DFT results

1. gas-phase reaction SiH2(NEt2)2 → Si(NEt2)2 + H2: ωB97M-V//PBE0-D3(BJ) (remark: this method missed its lab check) enthalpy of activation at 298 K (one step) 296.7 kJ mol⁻¹, Gibbs free energy of activation at 298 K and 1 bar (one step) 298 kJ mol⁻¹, Gibbs free energy of activation at 500 K and 1 bar (one step) 298 kJ mol⁻¹, Gibbs free energy of activation at 700 K and 1 bar (one step) 299 kJ mol⁻¹
2. amorphous HfO$_{2}$ with 6.7×10¹⁴ OH/cm², reaction [C6H13S]* + HfCp(NMe2)3 → NMe2* + [C6H13S]Hf(C5H5)(NMe2)2 (HfCp(NMe2)3 = (cyclopentadienyl)tris(dimethylamido)hafnium) at a full inhibitor layer of hexanethiol (bound by HexSH + OH* → C6H13S* + H2O; 4.2 per nm²), 1.19 nm² cell, gas at 10 Pa: transition-state theory on rev-vdW-DF2//r2SCAN+rVV10 (remark: not checked against measurements; a higher saddle may lie on the way; from a constrained structure, not a true saddle; in the adsorbed product the ligand only bridges to the surface; one patch of a glass that a learned potential made; other bonds change too; the separated products may be too high; with estimated vibrations) log10(r$_{net}$ / s⁻¹) per site at 150 °C, competing reactions neglected -37.0, log10(r$_{net}$ / s⁻¹) per site at 250 °C, competing reactions neglected -31.3, log10(r$_{net}$ / s⁻¹) per site at 350 °C, competing reactions neglected -27.4
3. amorphous In2O3, O atom (bonded to 3 In; to 4 In without the defect; 3.60 Å from the defect) at interstitial H (charge -1; as H on metal; nearest metals In at 1.8 Å, In at 2.2 Å, In at 2.8 Å, In at 3.4 Å and In at 3.5 Å): LAK on r2SCAN geometries (remark: such values missed their lab check; a learned potential made the glass; usually not the lowest form at this charge; the sign means little, as η is near 1) ¹⁷O NMR quadrupolar coupling parameter C_Q 3.23 MHz
4. perovskite-type SrTiO$_{3}$/LaAlO$_{3}$ superlattice with (110) interfaces, 2 and 2 cation planes in turn, stress-free, space group P2/m, pseudocubic axes a ≤ b, single domain at 0 K and fixed strain: DFT (LDA) (remark: the same calculation in r2SCAN+rVV10 missed its lab check; omits the quantum motion that keeps real SrTiO3 non-polar) k value normal to the layers between fields of ±1 MV/cm 43.3, electric-field-induced polarisation along the stacking direction at 1 MV/cm 3.74 μC/cm², stored energy density at an out-of-plane field of 1 MV/cm 1.87 J/cm³
5. (110)-oriented silicon terminated with one hydrogen per topmost surface atom, reaction Si-H* + SiHCl3 → Si-SiCl3* + H2, 1.25 nm² cell: r2SCAN+rVV10 length of the new Si-Si bond in the product 2.36 Å
6. hydroxylated α-Al2O3(0001), with 15.3 bridging OH per nm², band of the bend of OH bonded to two Al (mixed with the bend of OH bonded to two Al and Mo; the 2nd highest in wavenumber of 4 such; 5 modes per cell) at the reacting site after the step O-H* + O-MoF5* → (O)2MoF4* + HF (earlier: MoF6 binds at O-H and loses F as HF), 1.4 nm² cell: rev-vdW-DF2 (remark: not checked against measurements; the product may have lower forms) infrared intensity per cell for polarization perpendicular to the surface 28 km/mol
7. gaseous Si(allyl)Me3, name: (allyl)trimethylsilane: r2SCAN-D4//ωB97X-D3(BJ) (remark: not checked against measurements) ionization energy without geometry relaxation 8.59 eV, AIE 7.93 eV
8. Ir(111) whose terrace holds 3.9 F atoms per nm², etch step *IrF + *F → IrF2(g) (the Ir is an adatom, and takes F from the terrace), 1.02 nm² cell: r2SCAN+rVV10 (remark: a structure isn't fully relaxed) Bader charge of the reacting Ir at the TS 0.77 e, Bader charge of the reacting F at the TS -0.56 e